Calculated properties

When the reaction Cu(hfac)(vtms)* → Cu(CF3C(O)CC(CF3)O)(vtms)* + H* on Al/Cu-terminated θ-CuAl2(101) (hfac: hexafluoroacetylacetonate, vtms: vinyltrimethylsilane, SiC5H12) is calculated with r2SCAN+rVV10//rev-vdW-DF2 (remark: the same calculation in rev-vdW-DF2 missed its lab check; a much lower path may exist), the reaction barrier measured from the adsorbed reactant is 1.97 eV and the Ea,app (from the gas-phase reactant) is -0.50 eV.

We ran rev-vdW-DF2 on the reaction Al(dmap)* → Al* + dmap* on Al/Cu-terminated η2-CuAl(001) (axes b < c < a) (dmap: 1-dimethylamino-2-propoxide) (remark: this method missed its lab check; DFT didn't follow the whole path) and found that its reaction barrier measured from the adsorbed reactant is 1.29 eV.

We ran RPBE//rev-vdW-DF2 on dissociation of adsorbed HI into H* and I* on Ir(111) at an I precoverage of 5.8 nm⁻² (1.03 nm² cell) and found that its reaction barrier measured from the adsorbed reactant is 0.23 eV and its reverse activation barrier from the separately adsorbed products is 0.88 eV.

When the decomposition of surface-bound SiH3Br to surface-bound SiH3 and Br on Si-terminated ZrSi2(021) (c < a < b) is calculated with optB88-vdW//rev-vdW-DF2 (remark: the same calculation in rev-vdW-DF2 missed its lab check), the reaction barrier measured from the adsorbed reactant is 0.17 eV and the Ea,app (from the gas-phase reactant) is -0.37 eV.

We ran rev-vdW-DF2 on the HCHO* → CH2* + O* step on ruthenium(0001) carrying 1.9 preadsorbed 1,3-cyclohexadiene (chd) molecules per nm² (1.59 nm² cell, chd: 1,3-cyclohexadiene) (remark: this method missed its lab check on clean surfaces' barriers) and found that its reaction barrier measured from the adsorbed reactant is 0.87 eV and its reverse activation barrier from the separately adsorbed products is 1.97 eV.

We ran rev-vdW-DF2 on the reaction SiH3CH3* → CH3* + SiH3* on Si-terminated tetragonal MoSi2(112) precovered with 6.5 CH3 per nm² (1.24 nm² cell) (remark: this method missed its lab check on clean surfaces' barriers; the surface itself rearranges; the layer rearranges into a lower form than its reference; the layer has a lower arrangement that the search missed; the barrier may be far too high, as the path may not begin at the reactant's lowest pose; counts from the reactant's rearranged layer; the top may be too high, as its layer is in a higher form than the reactant's; may include a further rebuilding of the surface) and found that its reaction barrier measured from the adsorbed reactant is 2.90 eV.

When H atom transfer from adsorbed CH3CCH3 to the Al-terminated NiAl(100) surface, leaving CH3CCH2* is calculated with rev-vdW-DF2 (remark: this method missed its lab check), the reaction barrier measured from the adsorbed reactant is 0.96 eV.

We ran r2SCAN+rVV10//rev-vdW-DF2 on the reaction CH2CHCHN(CH2)CH2* → CH2NCH2* + CH2CHCH* on Si-terminated NiSi2(111) precovered with 7.8 O per nm² (1.15 nm² cell) (remark: the same calculation in rev-vdW-DF2 missed its lab check on clean surfaces' barriers; the surface itself rearranges; the layer rearranges into a lower form than its reference; an adsorbed state may be short-lived; the layer has a lower arrangement that the search missed; counts from the reactant's rearranged layer; the search may have missed a lower arrangement of the layer; may include a further rebuilding of the surface) and found that its reaction barrier measured from the adsorbed reactant is 1.53 eV.